Computed values

Within PW91, the TiW$_{4}$(110) surface (No. 12) (film thickness 8.4 Å) is found to have a calculated band gap of 0.00 eV.